With r2SCAN, with faces that a learned potential relaxed and DFT didn't, we obtain for SrB2O4 [Pbcn, orthorhombic] an energy of formation of a 5 nm nanocrystal based on surface slabs optimised with an ML potential instead of DFT of -2.841 eV atom⁻¹.

With r2SCAN+U, with faces that a learned potential relaxed and DFT didn't, we obtain for FeAlTiO5 [Cmc21, orthorhombic] an energy of formation of a 5 nm nanocrystal based on surface slabs optimised with an ML potential instead of DFT of -2.686 eV atom⁻¹.

With r2SCAN, with faces that a learned potential relaxed and DFT didn't, we obtain for V4Zn5 [I4/mmm, tetragonal] (face: (0 0 1)) an energy of formation of a 5 nm nanocrystal based on surface slabs optimised with an ML potential instead of DFT of 0.134 eV atom⁻¹.

Calculations on ZrBi [Cmcm, orthorhombic] with r2SCAN, with faces that a learned potential relaxed and DFT didn't yield an energy of formation of a 5 nm nanocrystal based on surface slabs optimised with an ML potential instead of DFT of -0.241 eV atom⁻¹.